Task: estimate the LAK with a full core hole on r2SCAN geometries result for an O atom (neighbours Ga at 1.82 Å (which has 4 O), Ga at 1.83 Å (4 O), In at 2.10 Å (5 O)) in amorphous InGaZnO4 of low density (5.53 g/cm³) (defect-free, quenched sample 8, 1 eV broadening, energy scale calibrated to ZnO's measured peak) (remark: not checked against measurements; a learned potential made the glass).
Answer: peak absorption cross section at the oxygen K edge (1st peak out of 2) 0.73 Mb and σ_abs at O K-edge peak 2 of 2 1.19 Mb

Q: What does r2SCAN with half a core hole give for an O atom (neighbours Ga at 1.85 Å (which has 4 O), In at 2.16 Å (6 O), Ga at 2.19 Å (5 O), In at 2.42 Å (6 O)) in amorphous multicomponent oxide with In, Ga and Zn cations in a mole ratio of 3:2:1 (undefected host, quenched structure no. 6, broadening width 1 eV, energies corrected to reproduce the experimental peak in ZnO) (remark: not checked against measurements; a learned potential made the glass)?
A: The peak absorption cross section at the oxygen K edge (1st peak out of 2) is 1.14 Mb and the σ_abs at O K-edge peak 2 of 2 is 0.93 Mb.

Task: estimate the r2SCAN with half a core hole result for an O atom (neighbours Ga at 1.81 Å (which has 4 O), Zn at 1.92 Å (4 O), Ga at 1.95 Å (5 O)) in amorphous Ga-Zn-O with Ga:Zn = 1:1 (undefected host, quenched structure no. 4, broadening width 1 eV, energies corrected to reproduce the experimental peak in ZnO) (remark: not checked against measurements; a learned potential made the glass).
Answer: peak absorption cross section at the oxygen K edge (1st peak out of 5) 0.93 Mb, σ_abs at O K-edge peak 2 of 5 1.04 Mb, O K-edge XANES peak cross-section (peak 3 of 5) 1.02 Mb, cross section at the 4th of 5 maxima in the O K-edge XANES 0.49 Mb and cross section at the 5th of 5 maxima in the O K-edge XANES 0.49 Mb

Q: What does LAK with a full core hole on r2SCAN geometries give for an O atom (neighbours Ga at 1.93 Å (which has 5 O), In at 2.07 Å (6 O), In at 2.19 Å (6 O)) in amorphous multicomponent oxide with In, Ga and Zn cations in a mole ratio of 3:1:1 (undefected host, quenched structure no. 7, broadening width 1 eV, energies corrected to reproduce the experimental peak in ZnO) (remark: not checked against measurements; a learned potential made the glass)?
A: The peak absorption cross section at the oxygen K edge (1st peak out of 4) is 0.94 Mb, the σ_abs at O K-edge peak 2 of 4 is 0.68 Mb, the O K-edge XANES peak cross-section (peak 3 of 4) is 0.57 Mb and the cross section at the 4th of 4 maxima in the O K-edge XANES is 0.49 Mb.

Task: estimate the r2SCAN with half a core hole result for an O atom (neighbours In at 2.05 Å (which has 6 O), In at 2.09 Å (5 O), In at 2.13 Å (6 O), In at 2.45 Å (6 O)) in amorphous In-Zn oxide (In:Zn = 2:1) (defect-free, quenched sample 3, 1 eV broadening, energy scale calibrated to ZnO's measured peak) (remark: not checked against measurements; a learned potential made the glass).
Answer: peak absorption cross section at the oxygen K edge (1st peak out of 4) 1.04 Mb, σ_abs at O K-edge peak 2 of 4 0.81 Mb, O K-edge XANES peak cross-section (peak 3 of 4) 1.05 Mb and cross section at the 4th of 4 maxima in the O K-edge XANES 0.43 Mb

Task: estimate the r2SCAN with half a core hole result for an O atom (neighbours In at 2.06 Å (which has 5 O), In at 2.08 Å (5 O), In at 2.08 Å (5 O); 2.52 Å from the defect) at an O vacancy (charge +2; the missing O was bonded to 4 In; nearest metals In at 2.4 Å, In at 2.4 Å, In at 2.4 Å, In at 2.5 Å and In at 3.1 Å) in In2O3 in the amorphous state (1 eV broadening applied, energy calibrant: measured ZnO peak) (remark: not checked against measurements; a learned potential made the glass).
Answer: peak absorption cross section at the oxygen K edge (1st peak out of 4) 1.07 Mb, σ_abs at O K-edge peak 2 of 4 0.64 Mb, O K-edge XANES peak cross-section (peak 3 of 4) 0.66 Mb and cross section at the 4th of 4 maxima in the O K-edge XANES 0.60 Mb

Task: estimate the LAK with a full core hole on r2SCAN geometries result for an O atom (neighbours Zn at 2.00 Å (which has 3 O), Zn at 2.02 Å (4 O), In at 2.11 Å (4 O), In at 2.31 Å (6 O); 2.66 Å from the defect) at an O vacancy (charge 0; the missing O was bonded to 2 In and 2 Zn; nearest metals In at 1.8 Å, Zn at 1.8 Å, Zn at 2.5 Å, In at 2.7 Å and Zn at 3.1 Å) in amorphous In-Zn oxide (In:Zn = 1:2) (1 eV broadening, energy scale calibrated to ZnO's measured peak) (remark: not checked against measurements; a learned potential made the glass).
Answer: peak absorption cross section at the oxygen K edge (1st peak out of 3) 1.03 Mb, σ_abs at O K-edge peak 2 of 3 0.51 Mb and O K-edge XANES peak cross-section (peak 3 of 3) 0.43 Mb

Task: estimate the r2SCAN with half a core hole result for an O atom (neighbours Ga at 1.85 Å (which has 5 O), Ga at 1.93 Å (5 O), In at 2.18 Å (5 O)) in amorphous In-Ga-O with In:Ga = 1:2 (undefected host, quenched structure no. 1, broadening width 1 eV, energies corrected to reproduce the experimental peak in ZnO) (remark: not checked against measurements; a learned potential made the glass).
Answer: peak absorption cross section at the oxygen K edge (1st peak out of 3) 1.54 Mb, σ_abs at O K-edge peak 2 of 3 0.60 Mb and O K-edge XANES peak cross-section (peak 3 of 3) 0.55 Mb

Q: What does LAK with a full core hole on r2SCAN geometries give for an O atom (neighbours Ga at 1.83 Å (which has 5 O), In at 2.04 Å (5 O), In at 2.18 Å (6 O)) in amorphous In-Ga-Zn oxide (In:Ga:Zn = 2:3:1) (defect-free, quenched sample 5, 1 eV broadening, energy scale calibrated to ZnO's measured peak) (remark: not checked against measurements; a learned potential made the glass)?
A: The peak absorption cross section at the oxygen K edge (1st peak out of 4) is 0.76 Mb, the σ_abs at O K-edge peak 2 of 4 is 0.95 Mb, the O K-edge XANES peak cross-section (peak 3 of 4) is 0.64 Mb and the cross section at the 4th of 4 maxima in the O K-edge XANES is 0.42 Mb.

Q: What does LAK with a full core hole on r2SCAN geometries give for an O atom (of a hydroxyl; neighbours Zn at 2.04 Å (which has 4 O), Zn at 2.05 Å (4 O), Zn at 2.12 Å (4 O); H at 0.979 Å; 0.98 Å from the defect) at interstitial H (charge +1; as a hydroxyl; nearest metals Zn at 2.3 Å, Zn at 2.4 Å, Ga at 2.5 Å, Zn at 2.5 Å and Zn at 2.5 Å) in amorphous Ga-Zn-O with Ga:Zn = 1:2 (1 eV broadening applied, energy calibrant: measured ZnO peak) (remark: not checked against measurements; a learned potential made the glass)?
A: The peak absorption cross section at the oxygen K edge (1st peak out of 2) is 1.23 Mb and the σ_abs at O K-edge peak 2 of 2 is 1.29 Mb.

Q: What does r2SCAN with a full core hole give for an O atom (neighbours Ga at 1.84 Å (which has 4 O), Zn at 1.84 Å (3 O), Ga at 1.87 Å (4 O); 3.2 Å from the defect) at an O vacancy (charge +2; the missing O was bonded to 2 Ga and 1 Zn; nearest metals Ga at 1.8 Å, Zn at 1.9 Å, Ga at 2.7 Å, In at 3.1 Å and Zn at 3.1 Å) in amorphous multicomponent oxide with In, Ga and Zn cations in a mole ratio of 1:3:6 (1 eV broadening applied, energy calibrant: measured ZnO peak) (remark: not checked against measurements; a learned potential made the glass)?
A: The peak absorption cross section at the oxygen K edge (1st peak out of 4) is 1.00 Mb, the σ_abs at O K-edge peak 2 of 4 is 0.97 Mb, the O K-edge XANES peak cross-section (peak 3 of 4) is 0.59 Mb and the cross section at the 4th of 4 maxima in the O K-edge XANES is 0.50 Mb.

Q: What does r2SCAN with half a core hole give for an O atom (neighbours Zn at 1.82 Å (which has 3 O), Zn at 2.00 Å (4 O), Zn at 2.06 Å (4 O), Zn at 2.16 Å (4 O); 2.46 Å from the defect) at an O vacancy (charge +2; the missing O was bonded to 4 Zn; nearest metals Zn at 2.1 Å, Zn at 2.3 Å, Zn at 2.3 Å, Zn at 2.4 Å and Zn at 2.9 Å) in amorphous Ga-Zn-O with Ga:Zn = 1:5 (1 eV broadening applied, energy calibrant: measured ZnO peak) (remark: not checked against measurements; a learned potential made the glass)?
A: The peak absorption cross section at the oxygen K edge (1st peak out of 4) is 0.89 Mb, the σ_abs at O K-edge peak 2 of 4 is 1.10 Mb, the O K-edge XANES peak cross-section (peak 3 of 4) is 0.53 Mb and the cross section at the 4th of 4 maxima in the O K-edge XANES is 0.57 Mb.

Task: estimate the LAK with a full core hole on r2SCAN geometries result for an O atom (neighbours Ga at 1.81 Å (which has 4 O), Ga at 1.85 Å (4 O), Ga at 1.97 Å (5 O)) in amorphous In-Ga-O with In:Ga = 1:5 (undefected host, quenched structure no. 1, broadening width 1 eV, energies corrected to reproduce the experimental peak in ZnO) (remark: not checked against measurements; a learned potential made the glass).
Answer: peak absorption cross section at the oxygen K edge (1st peak out of 2) 1.26 Mb and σ_abs at O K-edge peak 2 of 2 0.39 Mb

Task: estimate the LAK with a full core hole on r2SCAN geometries result for an O atom (neighbours Ga at 1.83 Å (which has 4 O), In at 2.10 Å (6 O), In at 2.21 Å (6 O)) in amorphous multicomponent oxide with In, Ga and Zn cations in a mole ratio of 2:1:1 (undefected host, quenched structure no. 5, broadening width 1 eV, energies corrected to reproduce the experimental peak in ZnO) (remark: not checked against measurements; a learned potential made the glass).
Answer: peak absorption cross section at the oxygen K edge (1st peak out of 3) 1.19 Mb, σ_abs at O K-edge peak 2 of 3 0.63 Mb and O K-edge XANES peak cross-section (peak 3 of 3) 0.51 Mb

Q: What does LAK with a full core hole on r2SCAN geometries give for an O atom (neighbours In at 2.04 Å (which has 5 O), In at 2.15 Å (6 O), In at 2.31 Å (6 O)) in amorphous In-Ga-O with In:Ga = 2:1 (undefected host, quenched structure no. 3, broadening width 1 eV, energies corrected to reproduce the experimental peak in ZnO) (remark: not checked against measurements; a learned potential made the glass)?
A: The peak absorption cross section at the oxygen K edge (1st peak out of 3) is 1.06 Mb, the σ_abs at O K-edge peak 2 of 3 is 0.67 Mb and the O K-edge XANES peak cross-section (peak 3 of 3) is 0.60 Mb.

Task: estimate the LAK with a full core hole on r2SCAN geometries result for an O atom (neighbours Ga at 1.91 Å (which has 4 O), Zn at 2.03 Å (4 O), Ga at 2.13 Å (5 O), Ga at 2.21 Å (5 O); 3.1 Å from the defect) at an O vacancy (charge +2; the missing O was bonded to 2 Ga and 1 Zn; nearest metals Zn at 2.2 Å, Ga at 2.4 Å, Ga at 2.9 Å, Zn at 3.3 Å and Ga at 3.3 Å) in amorphous Ga-Zn-O with Ga:Zn = 5:1 (1 eV broadening applied, energy calibrant: measured ZnO peak) (remark: not checked against measurements; a learned potential made the glass; includes a lasting rearrangement of the glass).
Answer: peak absorption cross section at the oxygen K edge (1st peak out of 3) 1.52 Mb, σ_abs at O K-edge peak 2 of 3 0.65 Mb and O K-edge XANES peak cross-section (peak 3 of 3) 0.64 Mb